Calculated properties

V2WMo2 (R-3m), (0001) surface, 13.3 Å film; MS-B86bl; work function 3.78 eV
Cr (chromium) (Pm-3n), substitutional vanadium dopant (14-fold site), sublattice concentration 1/32; rev-vdW-DF2 (remark: doubtful: it includes the strain energy of another functional's geometry); substitution energy -0.11 eV
ramsdellite-type titanium dioxide, Na on the Ti site (Na<sub>Ti</sub>), sublattice concentration 1/8; DFT-HSE06; substitution energy 11.03 eV
Pt<sub>2</sub>Fe<sub>2</sub>NiSi<sub>2</sub> (Cm); DFT-HSE06; volume 13.2 Å³ per atom